First-principles data

Task: estimate the GGA-PBEsol result for monoclinic Rb2ScSbSe4 (space group P2/m, No. 10).
Answer: Hill shear modulus 23.72 GPa, polycrystalline Young's modulus (Hill) 59.42 GPa, isotropic Poisson ratio (VRH) 0.253, polycrystalline longitudinal sound velocity 3.876 km/s and v_t (polycrystal) 2.230 km/s